Computed values

ThK₂Br₆ (No. 162), -1% uniaxial strain parallel to [112̄0]; rVV10; volume 38.7 Å³ per atom
ordered Cd₀.₂₅Hg₀.₇₅Te (No. 160), at a pressure of 1.5 GPa; Stillinger-Weber (force field); lowest optical phonon at the zone centre (negative if imaginary) 27.25 cm⁻¹
BiCd₃ClI₂ (No. 6); DFT (r2SCAN); calculated smallest direct gap 0.449 eV
Al₃As₂Sb (No. 156), at a pressure of 1 GPa; hybrid DFT (HSE06); calculated smallest direct gap 1.093 eV
Ni₂YMg₂ (No. 139); DFT (r2SCAN); lowest optical phonon at the zone centre (negative if imaginary) 107.2 cm⁻¹
SnZn₂CdSr (No. 44); DFT (PBEsol); density of states within about 0.2 eV of the Fermi level 0.379 states/eV per atom; shear modulus (Hill average) 23.14 GPa; Young's modulus (Hill average) 60.31 GPa; Drude plasma energy (mean over directions) 5.469 eV; resistivity times mean free path, ρλ (mean over directions) 14.21 10⁻¹⁶ Ω m²; Poisson's ratio (Hill average) 0.303
ordered ZrS₁.₅Te₀.₅ (No. 156), keeping the Sn₂S₃Te lattice; rVV10; density of states within about 0.2 eV of the Fermi level 0.249 states/eV per atom
Mg₂CsKAs₂ (No. 99); DFT (PBEsol) (remark: without LO-TO splitting); highest zone-center phonon 289 cm⁻¹